Task: estimate the r²SCAN+rVV10 result for BaBi2O4 [I4/mmm, tetragonal].
Answer: ΔE_f -1.75 eV atom⁻¹